DFT results

Q: What does HSE06 hybrid DFT give for substitutional iron on the silicon site in beta-Si3N4 (charge -1, spin 5/2, about Cs symmetry, nucleus: N with 2 Si at 1.69 Å and 1 Fe at 1.90 Å, 1.9 Å from the atom with the most spin)?
A: The principal ¹⁴N hyperfine value (smallest in size) is 4.19 MHz, the principal ¹⁴N hyperfine value (middle in size) is 6.18 MHz, the principal ¹⁴N hyperfine value (largest in size) is 7.32 MHz and the core-polarization part of the isotropic ¹⁴N hyperfine coupling is -1.50 MHz.